Relaxed structures from a DFT study of F2 adsorbed on GaN(0001), with NH2 on three in four of the top Ga atoms and NH3 on the rest

They can include metastable forms and reference structures, such as a clean host or a free molecule. Learned potentials proposed many of the starting structures, and made any amorphous part.

A slab (F2Ga48H36N60), relaxed in r2SCAN+rVV10 with the first 57 atoms held:
146
Lattice="11.0056 0 0 -5.5028 9.5311 0 0 0 29" pbc="T T F"
H 1.828 0.011 5
H -0.904 1.588 5
H 1.828 3.165 5
H 7.331 3.188 5
H 4.598 4.766 5
H 7.33 6.342 5
H 1.827 6.365 5
H -0.904 7.942 5
H 1.828 9.52 5
N 7.339 0.003 6.02
N 4.586 1.588 5.954
N 10.085 1.588 6.02
N 1.836 3.18 6.02
N 7.339 3.174 6.02
N -0.917 4.766 5.954
N 4.582 4.766 6.02
N -3.667 6.357 6.02
N 1.836 6.351 6.02
N -0.921 7.942 6.02
N 4.586 7.943 5.954
N -3.667 9.528 6.02
Ga 3.708 0.068 6.603
Ga 0.917 1.588 6.64
Ga 6.341 1.589 6.604
Ga 3.708 3.109 6.603
Ga -1.795 3.245 6.604
Ga 0.839 4.766 6.603
Ga 6.42 4.766 6.64
Ga -1.795 6.286 6.603
Ga 3.708 6.422 6.603
Ga 0.917 7.943 6.64
Ga 6.342 7.943 6.603
Ga 3.708 9.463 6.604
N 3.668 0 8.56
N 9.171 0 8.56
N 0.917 1.589 8.56
N 6.42 1.589 8.56
N -1.834 3.177 8.56
N 3.668 3.177 8.56
N 0.917 4.766 8.56
N 6.42 4.766 8.56
N -1.834 6.354 8.56
N 3.668 6.354 8.56
N -4.586 7.943 8.56
N 0.917 7.943 8.56
Ga 1.834 0 9.198
Ga 7.337 0 9.198
Ga -0.917 1.589 9.198
Ga 4.586 1.589 9.198
Ga 1.834 3.177 9.198
Ga 7.337 3.177 9.198
Ga -0.917 4.766 9.198
Ga 4.586 4.766 9.198
Ga -3.668 6.354 9.198
Ga 1.834 6.354 9.198
Ga -0.917 7.943 9.198
Ga 4.586 7.943 9.198
N 1.836 0.003 11.144
N -0.912 1.585 11.137
N 4.586 1.586 11.146
N 1.83 3.171 11.136
N 7.337 3.183 11.137
N -0.919 4.766 11.146
N 4.592 4.765 11.136
N 1.832 6.361 11.136
N 7.333 6.354 11.144
N -0.915 7.94 11.144
N 4.587 7.944 11.146
N 1.829 9.528 11.137
Ga 9.164 0.004 11.783
Ga 0.916 1.587 11.804
Ga 6.427 1.592 11.783
Ga 3.665 3.182 11.777
Ga 9.171 3.167 11.779
Ga 0.924 4.767 11.774
Ga 6.421 4.766 11.804
Ga 3.667 6.349 11.778
Ga -1.84 6.357 11.79
Ga -4.582 7.947 11.793
Ga 0.916 7.944 11.804
Ga -1.833 9.526 11.792
N 9.156 0.005 13.723
N 0.917 1.586 13.742
N 6.431 1.599 13.723
N 3.663 3.184 13.714
N 9.175 3.16 13.721
N 0.928 4.767 13.713
N 6.422 4.767 13.742
N -1.846 6.35 13.744
N 3.664 6.345 13.715
N 0.915 7.944 13.743
N -4.584 7.954 13.746
N -1.825 9.524 13.746
Ga 4.592 1.602 14.288
Ga -0.908 4.753 14.271
Ga 4.57 7.941 14.288
Ga 1.844 0.014 14.407
Ga 7.323 0.002 14.401
Ga 10.094 1.574 14.402
Ga 1.833 3.178 14.392
Ga 7.345 3.188 14.398
Ga 4.585 4.763 14.394
Ga 1.837 6.356 14.395
Ga 7.319 6.355 14.407
Ga -0.91 7.927 14.406
N 7.175 0.072 16.313
N 1.988 0.166 16.307
N 10.105 1.413 16.314
N 4.646 1.699 16.278
N 1.721 3.199 16.301
N 7.49 3.287 16.308
N -0.854 4.652 16.271
N 4.622 4.666 16.305
N 1.9 6.436 16.305
N 7.121 6.406 16.308
N -0.854 7.722 16.306
N 4.46 7.94 16.278
H 4.694 2.704 16.538
H -0.002 4.105 16.517
H 3.566 7.479 16.539
H 5.485 1.183 16.591
H 1.834 2.224 16.588
H -1.731 4.179 16.56
H 5.411 5.251 16.588
H -0.782 5.604 16.638
H 0.997 6.825 16.588
H 4.487 8.925 16.59
H 8.031 0.452 16.709
H 3.787 1.29 16.653
H -0.067 1.861 16.684
H 9.353 1.966 16.715
H 7.392 2.359 16.712
H 2.532 3.656 16.708
H 6.688 3.787 16.68
H 3.821 5.147 16.705
H 1.884 5.504 16.709
H -3.664 7.312 16.703
H 5.245 7.402 16.655
H -1.748 7.47 16.707
H 1.65 8.655 16.679
H -2.846 9.051 16.707
H 1.123 0.091 16.831
H 7.624 5.701 16.836
H -0.479 8.504 16.832
F -0.893 4.249 18.764
F -0.931 4.015 20.175

A slab (F2Ga48H36N60), relaxed in r2SCAN+rVV10 with the first 57 atoms held:
146
Lattice="11.0056 0 0 -5.5028 9.5311 0 0 0 29" pbc="T T F"
H 1.828 0.011 5
H -0.904 1.588 5
H 1.828 3.165 5
H 7.331 3.188 5
H 4.598 4.766 5
H 7.33 6.342 5
H 1.827 6.365 5
H -0.904 7.942 5
H 1.828 9.52 5
N 7.339 0.003 6.02
N 4.586 1.588 5.954
N 10.085 1.588 6.02
N 1.836 3.18 6.02
N 7.339 3.174 6.02
N -0.917 4.766 5.954
N 4.582 4.766 6.02
N -3.667 6.357 6.02
N 1.836 6.351 6.02
N -0.921 7.942 6.02
N 4.586 7.943 5.954
N -3.667 9.528 6.02
Ga 3.708 0.068 6.603
Ga 0.917 1.588 6.64
Ga 6.341 1.589 6.604
Ga 3.708 3.109 6.603
Ga -1.795 3.245 6.604
Ga 0.839 4.766 6.603
Ga 6.42 4.766 6.64
Ga -1.795 6.286 6.603
Ga 3.708 6.422 6.603
Ga 0.917 7.943 6.64
Ga 6.342 7.943 6.603
Ga 3.708 9.463 6.604
N 3.668 0 8.56
N 9.171 0 8.56
N 0.917 1.589 8.56
N 6.42 1.589 8.56
N -1.834 3.177 8.56
N 3.668 3.177 8.56
N 0.917 4.766 8.56
N 6.42 4.766 8.56
N -1.834 6.354 8.56
N 3.668 6.354 8.56
N -4.586 7.943 8.56
N 0.917 7.943 8.56
Ga 1.834 0 9.198
Ga 7.337 0 9.198
Ga -0.917 1.589 9.198
Ga 4.586 1.589 9.198
Ga 1.834 3.177 9.198
Ga 7.337 3.177 9.198
Ga -0.917 4.766 9.198
Ga 4.586 4.766 9.198
Ga -3.668 6.354 9.198
Ga 1.834 6.354 9.198
Ga -0.917 7.943 9.198
Ga 4.586 7.943 9.198
N 1.832 0.001 11.138
N -0.918 1.59 11.133
N 4.59 1.588 11.141
N 1.833 3.178 11.149
N 7.337 3.187 11.137
N -0.921 4.769 11.147
N 4.592 4.767 11.143
N -3.667 6.353 11.145
N 1.828 6.357 11.141
N -0.915 7.939 11.14
N 4.588 7.938 11.145
N 1.833 9.523 11.134
Ga 9.169 0.002 11.776
Ga 0.908 1.583 11.779
Ga 6.436 1.59 11.771
Ga -1.835 3.177 11.794
Ga 3.677 3.178 11.771
Ga 0.908 4.775 11.787
Ga 6.424 4.77 11.81
Ga -1.836 6.357 11.81
Ga 3.66 6.35 11.787
Ga -4.58 7.94 11.79
Ga 0.912 7.942 11.807
Ga -1.832 9.525 11.778
N 3.669 0.002 13.714
N 9.175 0.004 13.711
N 0.908 1.591 13.723
N 6.443 1.586 13.704
N 3.679 3.173 13.734
N 9.168 3.171 13.726
N 0.91 4.772 13.748
N 3.652 6.347 13.728
N 0.91 7.942 13.744
N -4.582 7.952 13.741
N 6.419 4.773 13.752
N -1.84 6.359 13.754
Ga 4.616 1.57 14.277
Ga 1.822 3.184 14.255
Ga 4.577 7.942 14.295
Ga 1.84 0.009 14.373
Ga 10.082 1.59 14.396
Ga 7.339 3.181 14.393
Ga -0.935 4.771 14.399
Ga 4.593 4.78 14.397
Ga 1.821 6.368 14.428
Ga 7.332 6.36 14.436
Ga -0.925 7.939 14.431
Ga 1.843 9.52 14.379
N 2.253 2.912 16.244
N 7.293 0.071 16.291
N 2.018 0.251 16.275
N 10.12 1.397 16.303
N 4.849 1.566 16.277
N 7.419 3.229 16.295
N -0.967 4.632 16.311
N 4.502 4.673 16.315
N 1.889 6.414 16.332
N 7.146 6.435 16.33
N 4.545 7.92 16.283
N -1.065 8.153 16.299
H 2.251 1.79 16.37
H 5.765 1.081 16.455
H 3.158 3.378 16.462
H -1.865 4.169 16.514
H -2.7 9.165 16.548
H 8.174 0.446 16.637
H 4.899 2.528 16.624
H -0.267 3.946 16.575
H 3.768 5.298 16.646
H 5.372 7.392 16.608
H 3.673 7.457 16.588
H 4.557 8.901 16.603
H 0.011 1.657 16.699
H 9.468 2.045 16.737
H 7.391 2.306 16.715
H 6.649 3.73 16.719
H 5.343 5.108 16.693
H 1.028 6.811 16.708
H -3.306 7.203 16.7
H -0.277 8.657 16.691
H 1.754 8.666 16.686
H 4.126 1.052 16.773
H 1.861 5.488 16.75
H 7.551 5.616 16.776
H -4.291 9.525 16.834
H -1.113 7.311 16.871
F 1.424 3.343 17.325
H -0.781 5.496 17.318
F -0.619 6.133 18.183

A slab (F2Ga48H36N60), relaxed in r2SCAN+rVV10 with the first 57 atoms held:
146
Lattice="11.0056 0 0 -5.5028 9.5311 0 0 0 29" pbc="T T F"
H 1.828 0.011 5
H -0.904 1.588 5
H 1.828 3.165 5
H 7.331 3.188 5
H 4.598 4.766 5
H 7.33 6.342 5
H 1.827 6.365 5
H -0.904 7.942 5
H 1.828 9.52 5
N 7.339 0.003 6.02
N 4.586 1.588 5.954
N 10.085 1.588 6.02
N 1.836 3.18 6.02
N 7.339 3.174 6.02
N -0.917 4.766 5.954
N 4.582 4.766 6.02
N -3.667 6.357 6.02
N 1.836 6.351 6.02
N -0.921 7.942 6.02
N 4.586 7.943 5.954
N -3.667 9.528 6.02
Ga 3.708 0.068 6.603
Ga 0.917 1.588 6.64
Ga 6.341 1.589 6.604
Ga 3.708 3.109 6.603
Ga -1.795 3.245 6.604
Ga 0.839 4.766 6.603
Ga 6.42 4.766 6.64
Ga -1.795 6.286 6.603
Ga 3.708 6.422 6.603
Ga 0.917 7.943 6.64
Ga 6.342 7.943 6.603
Ga 3.708 9.463 6.604
N 3.668 0 8.56
N 9.171 0 8.56
N 0.917 1.589 8.56
N 6.42 1.589 8.56
N -1.834 3.177 8.56
N 3.668 3.177 8.56
N 0.917 4.766 8.56
N 6.42 4.766 8.56
N -1.834 6.354 8.56
N 3.668 6.354 8.56
N -4.586 7.943 8.56
N 0.917 7.943 8.56
Ga 1.834 0 9.198
Ga 7.337 0 9.198
Ga -0.917 1.589 9.198
Ga 4.586 1.589 9.198
Ga 1.834 3.177 9.198
Ga 7.337 3.177 9.198
Ga -0.917 4.766 9.198
Ga 4.586 4.766 9.198
Ga -3.668 6.354 9.198
Ga 1.834 6.354 9.198
Ga -0.917 7.943 9.198
Ga 4.586 7.943 9.198
N 1.84 0.004 11.141
N 4.578 1.589 11.148
N 10.093 1.578 11.133
N 1.826 3.179 11.136
N 7.333 3.175 11.14
N -0.917 4.767 11.146
N 4.593 4.764 11.132
N -3.667 6.357 11.139
N 1.835 6.361 11.139
N 4.588 7.946 11.143
N 1.827 9.528 11.144
N -0.912 7.944 11.151
Ga 3.667 0 11.799
Ga 9.164 0.001 11.795
Ga 0.917 1.588 11.797
Ga 6.412 1.583 11.786
Ga 3.659 3.187 11.784
Ga 9.177 3.161 11.761
Ga 0.925 4.773 11.787
Ga 6.422 4.772 11.786
Ga 3.674 6.35 11.778
Ga -1.838 6.358 11.787
Ga -4.581 7.949 11.789
Ga 0.923 7.941 11.811
N 0.916 1.587 13.724
N 6.403 1.593 13.74
N 9.178 3.149 13.701
N 3.644 3.198 13.715
N 0.919 4.787 13.735
N 6.436 4.771 13.722
N 3.685 6.344 13.708
N -1.834 6.354 13.747
N -4.574 7.954 13.73
N 3.648 9.527 13.735
N 0.925 7.941 13.761
N -1.824 9.523 13.763
Ga 4.561 1.614 14.333
Ga 7.347 3.179 14.285
Ga -0.919 4.743 14.266
Ga 4.589 7.941 14.295
Ga 1.834 0.015 14.416
Ga 7.325 0.012 14.439
Ga 10.101 1.565 14.414
Ga 1.806 3.185 14.395
Ga 4.594 4.762 14.391
Ga 1.867 6.361 14.42
Ga 7.327 6.362 14.412
Ga -0.894 7.928 14.359
F -1.108 4.587 16.105
N 7.364 0.207 16.321
N 10.11 1.393 16.303
N 4.419 1.93 16.265
N 1.788 3.215 16.297
N 7.445 3.156 16.281
N 4.843 4.638 16.271
N 7.164 6.417 16.305
N 2.103 6.498 16.293
N 4.537 7.912 16.278
N -3.674 9.43 16.317
H 4.911 2.831 16.421
N -1.123 8.024 16.351
H 3.458 2.258 16.453
H 3.629 7.425 16.511
H -2.14 8.107 16.47
H 9.163 1.162 16.609
H 7.439 2.169 16.591
H 8.328 3.589 16.558
H 1.178 3.956 16.631
H 5.454 5.389 16.593
H -3.731 7.383 16.621
H 5.325 7.374 16.643
H 4.58 8.867 16.645
H 0.938 0.269 16.655
H 1.38 2.357 16.653
H 6.647 3.674 16.665
H 2.364 5.603 16.691
H 6.476 0.293 16.823
H 2.546 0.425 16.802
H -0.636 2.258 16.764
H 4.001 4.609 16.833
H -3.178 5.846 16.815
H 1.229 6.761 16.764
H -0.762 8.899 16.836
H 2.264 8.916 16.76
H 4.702 1.242 17.033
H -1.031 6.136 17.066
N -0.594 7.032 17.259
F 5.08 0.231 18.009
H -0.812 7.362 18.195

A slab (F2Ga48H36N60), relaxed in r2SCAN+rVV10 with the first 57 atoms held:
146
Lattice="11.0056 0 0 -5.5028 9.5311 0 0 0 29" pbc="T T F"
H 1.828 0.011 5
H -0.904 1.588 5
H 1.828 3.165 5
H 7.331 3.188 5
H 4.598 4.766 5
H 7.33 6.342 5
H 1.827 6.365 5
H -0.904 7.942 5
H 1.828 9.52 5
N 7.339 0.003 6.02
N 4.586 1.588 5.954
N 10.085 1.588 6.02
N 1.836 3.18 6.02
N 7.339 3.174 6.02
N -0.917 4.766 5.954
N 4.582 4.766 6.02
N -3.667 6.357 6.02
N 1.836 6.351 6.02
N -0.921 7.942 6.02
N 4.586 7.943 5.954
N -3.667 9.528 6.02
Ga 3.708 0.068 6.603
Ga 0.917 1.588 6.64
Ga 6.341 1.589 6.604
Ga 3.708 3.109 6.603
Ga -1.795 3.245 6.604
Ga 0.839 4.766 6.603
Ga 6.42 4.766 6.64
Ga -1.795 6.286 6.603
Ga 3.708 6.422 6.603
Ga 0.917 7.943 6.64
Ga 6.342 7.943 6.603
Ga 3.708 9.463 6.604
N 3.668 0 8.56
N 9.171 0 8.56
N 0.917 1.589 8.56
N 6.42 1.589 8.56
N -1.834 3.177 8.56
N 3.668 3.177 8.56
N 0.917 4.766 8.56
N 6.42 4.766 8.56
N -1.834 6.354 8.56
N 3.668 6.354 8.56
N -4.586 7.943 8.56
N 0.917 7.943 8.56
Ga 1.834 0 9.198
Ga 7.337 0 9.198
Ga -0.917 1.589 9.198
Ga 4.586 1.589 9.198
Ga 1.834 3.177 9.198
Ga 7.337 3.177 9.198
Ga -0.917 4.766 9.198
Ga 4.586 4.766 9.198
Ga -3.668 6.354 9.198
Ga 1.834 6.354 9.198
Ga -0.917 7.943 9.198
Ga 4.586 7.943 9.198
N 1.834 0.007 11.141
N -0.91 1.58 11.135
N 4.58 1.592 11.147
N 7.338 3.179 11.137
N -0.916 4.768 11.148
N 4.588 4.762 11.142
N -3.673 6.362 11.132
N 1.833 6.353 11.145
N -0.909 7.947 11.135
N 4.583 7.935 11.145
N 1.829 9.523 11.136
N 1.83 3.179 11.15
Ga 0.917 1.587 11.805
Ga 6.421 1.582 11.766
Ga -1.826 3.165 11.765
Ga 3.666 3.183 11.796
Ga 0.919 4.772 11.798
Ga 6.423 4.777 11.783
Ga 3.666 6.344 11.801
Ga -1.84 6.369 11.774
Ga 0.917 7.937 11.812
Ga -4.586 7.951 11.79
Ga -1.834 9.525 11.789
Ga 3.663 9.526 11.781
N 0.915 1.596 13.748
N 6.423 1.587 13.713
N 9.183 3.153 13.713
N 6.442 4.776 13.713
N 3.67 6.328 13.744
N -1.846 6.375 13.707
N 0.92 7.933 13.745
N -4.587 7.963 13.733
N -1.826 9.524 13.729
N 3.659 9.523 13.714
N 3.655 3.182 13.759
N 0.903 4.775 13.766
Ga 4.585 1.581 14.298
Ga 7.348 3.178 14.266
Ga -0.954 4.78 14.266
Ga 4.579 7.932 14.312
Ga 1.845 0.013 14.411
Ga 10.091 1.559 14.411
Ga 1.811 3.192 14.367
Ga 4.613 4.756 14.431
Ga -3.671 6.374 14.396
Ga -0.912 7.931 14.418
Ga 1.834 9.517 14.39
Ga 1.848 6.362 14.46
F -1.222 4.793 16.096
N 7.223 0.069 16.304
N 2.04 0.214 16.292
N 10.085 1.328 16.298
N 4.724 1.57 16.295
N 7.35 3.187 16.266
N 4.977 4.596 16.273
N 1.932 6.491 16.336
N 7.191 6.477 16.291
N -1.068 7.932 16.308
N 4.544 7.939 16.294
N 1.954 3.073 16.36
H 5.586 1.039 16.542
H 2.159 2.059 16.481
H 6.452 3.711 16.499
H 5.599 5.377 16.503
H 4.788 2.535 16.642
H 8.18 3.67 16.61
H -3.398 7.356 16.579
H 3.659 7.509 16.609
H 1.655 8.627 16.614
H 4.583 8.939 16.577
H -2.767 9.072 16.626
H 8.127 0.347 16.677
H 3.908 1.11 16.703
H 9.274 1.775 16.711
H 7.298 2.249 16.663
H -3.232 5.783 16.747
H 1 6.549 16.734
H -1.156 6.985 16.661
H 5.348 7.414 16.656
H 1.197 0.132 16.85
H -0.17 1.858 16.76
H 2.714 3.642 16.816
H -0.296 8.363 16.802
H 0.262 4.047 16.875
H 2.41 5.765 16.886
H 4.232 4.629 17
N 0.853 3.328 17.286
H 1.338 3.769 18.073
F 3.085 4.536 18.076

A slab (Ga48H36N60), relaxed in r2SCAN+rVV10 with the first 57 atoms held:
144
Lattice="11.0056 0 0 -5.5028 9.5311 0 0 0 29" pbc="T T F"
H 1.828 0.011 5
H -0.904 1.588 5
H 1.828 3.165 5
H 7.331 3.188 5
H 4.598 4.766 5
H 7.33 6.342 5
H 1.827 6.365 5
H -0.904 7.942 5
H 1.828 9.52 5
N 7.339 0.003 6.02
N 4.586 1.588 5.954
N 10.085 1.588 6.02
N 1.836 3.18 6.02
N 7.339 3.174 6.02
N -0.917 4.766 5.954
N 4.582 4.766 6.02
N -3.667 6.357 6.02
N 1.836 6.351 6.02
N -0.921 7.942 6.02
N 4.586 7.943 5.954
N -3.667 9.528 6.02
Ga 3.708 0.068 6.603
Ga 0.917 1.588 6.64
Ga 6.341 1.589 6.604
Ga 3.708 3.109 6.603
Ga -1.795 3.245 6.604
Ga 0.839 4.766 6.603
Ga 6.42 4.766 6.64
Ga -1.795 6.286 6.603
Ga 3.708 6.422 6.603
Ga 0.917 7.943 6.64
Ga 6.342 7.943 6.603
Ga 3.708 9.463 6.604
N 3.668 0 8.56
N 9.171 0 8.56
N 0.917 1.589 8.56
N 6.42 1.589 8.56
N -1.834 3.177 8.56
N 3.668 3.177 8.56
N 0.917 4.766 8.56
N 6.42 4.766 8.56
N -1.834 6.354 8.56
N 3.668 6.354 8.56
N -4.586 7.943 8.56
N 0.917 7.943 8.56
Ga 1.834 0 9.198
Ga 7.337 0 9.198
Ga -0.917 1.589 9.198
Ga 4.586 1.589 9.198
Ga 1.834 3.177 9.198
Ga 7.337 3.177 9.198
Ga -0.917 4.766 9.198
Ga 4.586 4.766 9.198
Ga -3.668 6.354 9.198
Ga 1.834 6.354 9.198
Ga -0.917 7.943 9.198
Ga 4.586 7.943 9.198
N 1.837 0.003 11.142
N -0.91 1.582 11.136
N 1.822 3.179 11.141
N 7.341 3.181 11.145
N -0.913 4.766 11.129
N 4.587 4.765 11.137
N 1.834 6.355 11.142
N 7.333 6.353 11.134
N -0.911 7.936 11.146
N 1.829 9.53 11.145
N 4.582 1.592 11.151
N 4.583 7.943 11.151
Ga 9.167 0.009 11.789
Ga 0.916 1.589 11.797
Ga 6.422 1.591 11.772
Ga -1.807 3.184 11.796
Ga 3.651 3.19 11.777
Ga 0.901 4.773 11.824
Ga 6.419 4.773 11.78
Ga -1.836 6.33 11.797
Ga 3.664 6.346 11.789
Ga -4.58 7.943 11.781
Ga 0.925 7.935 11.793
Ga -1.834 9.523 11.774
N 0.919 1.579 13.739
N 6.407 1.597 13.744
N -1.807 3.161 13.714
N 3.651 3.187 13.723
N 0.912 4.783 13.75
N 6.425 4.768 13.725
N -1.857 6.335 13.723
N 3.682 6.336 13.739
N 0.923 7.937 13.749
N -4.584 7.953 13.731
N -1.823 9.521 13.741
N 3.644 9.527 13.739
Ga 7.381 3.188 14.241
Ga 4.564 1.601 14.271
Ga -0.924 7.879 14.265
Ga 4.581 7.942 14.28
Ga 1.831 0.001 14.383
Ga 7.32 0.004 14.394
Ga -0.918 1.589 14.403
Ga 1.794 3.198 14.367
Ga 4.599 4.748 14.388
Ga 1.84 6.339 14.414
Ga -3.666 6.356 14.385
Ga -0.917 4.752 14.726
N 7.286 0.173 16.312
N 10.089 1.393 16.309
N 4.374 1.831 16.283
N 1.892 3.062 16.297
N 7.487 3.242 16.263
N 4.829 4.569 16.294
N 7.117 6.452 16.298
N 2.068 6.566 16.308
N 4.568 7.976 16.278
N -0.975 8.098 16.311
N -3.459 9.439 16.311
H 3.402 2.275 16.411
H 8.355 3.772 16.445
H -1.895 8.601 16.448
H -0.19 8.732 16.463
H 9.149 1.087 16.575
H 1.121 2.473 16.599
H 4.977 2.61 16.571
H 6.655 3.724 16.626
H 5.344 5.374 16.648
H -3.504 7.342 16.604
H 5.34 7.387 16.613
H 3.649 7.58 16.558
H 4.668 8.947 16.603
H 6.487 0.646 16.713
H 2.18 0.85 16.661
H 7.589 2.304 16.651
H 1.68 3.97 16.702
H 2.612 5.801 16.692
H -4.347 9.195 16.736
H -0.782 2.293 16.764
H 3.981 4.46 16.838
H -3.307 5.758 16.758
H -0.992 6.133 16.754
H 1.196 6.58 16.834
H 1.903 8.819 16.801
H 4.448 1.049 16.923
N -0.813 7.021 17.266
H -1.543 7.125 17.966
